Computed values

- hydroxylated monoclinic HfO2 (-111) facet with 2.3 terminal OH and 2.3 μ-OH groups per nm², surface Hf atom (bonded to 6 O, and to O of the adsorbate; 1.8 Å below the adsorbate-free surface's top heavy atom; one of 2 alike) beside reacted CO2 (turned into CHO3 (with OH from the slab, on Hf)), coverage = 0.76/nm2: PBEsol ΔSCF on r²SCAN+rVV10 geometries (remark: its lab check passed, but had no case like this; its calibration, in a metal, may not carry over; other products may be lower; less sure for a transition metal in a compound) Hf 4f7/2 XPS peak position on a binding-energy scale zeroed at the adsorbate-free surface's vacuum level and calibrated with one measured line 21.08 eV